DFT results

Task: estimate the r2SCAN result for layered hexagonal ZnO doped with 25 cat% Be, held flat (clamped to the wurtzite phase's (0001) plane at +2% biaxial strain, one quasi-random Zn36Be12O48 cell) (remark: the same calculation in HSE06 missed its lab check).
Answer: computed band gap (counting any defect levels) 2.2 eV